{"formula": "Al₃NiMg₃Si₂", "sg": "P-62m", "xc": "r2SCAN", "real part ε_1 of the complex permittivity for 633 nm light": 3.7, "imaginary part of the dielectric function at 633 nm": 38}
{"formula": "AlV₄MgC₂", "sg": "P-6m2", "xc": "r2SCAN", "volume per atom [Å3/atom]": 12.5}
{"formula": "WSb₂S", "sg": "C2/m", "xc": "r2SCAN", "unscreened free-carrier plasma energy ħω_p [eV]": 3.46, "minimum principal-axis bare plasma energy ħω_p,min [eV]": 0.81, "lowest-energy plasmon [eV]": 18.85, "opaque-surface solar absorptance α_sol [%]": 53, "light transmittance τ_v of a 10 nm layer [%]": 31, "width of the hyperbolic region [eV]": 0.29}
{"formula": "ErCaKCl₆", "sg": "P-31c", "xc": "r2SCAN+rVV10", "remark": "4f levels left out", "energy above hull (E_hull) [meV per atom]": 16, "theoretical density [g/cc]": 2.81}
{"formula": "BeAsBr", "sg": "Cmcm", "xc": "r2SCAN+SOC", "r²SCAN bandgap including SOC [eV]": 1.60}
{"formula": "CoMg₆CuO₈", "sg": "P4/mmm", "xc": "r2SCAN+U", "single-crystal elastic constant C11 [GPa]": 298, "single-crystal elastic constant C12 [GPa]": 110, "single-crystal elastic constant C13 [GPa]": 111, "single-crystal elastic constant C33 [GPa]": 312, "single-crystal elastic constant C44 [GPa]": 134, "single-crystal elastic constant C66 [GPa]": 131}
{"formula": "silver thioaluminate", "sg": "R-3m", "xc": "r2SCAN", "calculated hydrostatic deformation potential of the lowest direct gap (dE/d ln V) [eV]": 0.79, "bulk modulus of elasticity [GPa]": 72.9}
{"formula": "Ca₄SrO₅", "sg": "C2/m", "xc": "r2SCAN", "B_0 [GPa]": 110}